Computed values

crystal & case & functional & remark & Δ$_r$H(298 K) [kJ/mol] \\
\hline
vapor-phase protonolysis of Al(CH$_3$CH(CH$_3$)O)(CH$_3$)$_2$ with N$_2$H$_4$, yielding Al(CH$_3$CH(CH$_3$)O)(NH$_2$NH)(CH$_3$) + CH$_4$ & - & PBE0-D3(BJ)//ωB97X-D3(BJ) & - & -90.2 \\
gas-phase ligand exchange Ru(acac)2(CO)2 + SiH2I2 → Ru(acac)I(CO)2 + SiH2IOC(CH3)(CHC(CH3)(O)) & acac: acetylacetonate & PBE0-D3(BJ)//ωB97X-D3(BJ) & not checked against measurements & 25.7 \\